formula	symmetry	system	functional	result
In5Ga2Sb5As2	R3m	at 3 GPa	GGA-PBEsol	lowest Γ-point phonon frequency excluding acoustic modes (imaginary reported as negative) 19.27 1/cm
GaAl4P5	I-4m2	-	GFN1-xTB (tight binding)	bulk elastic modulus 67 GPa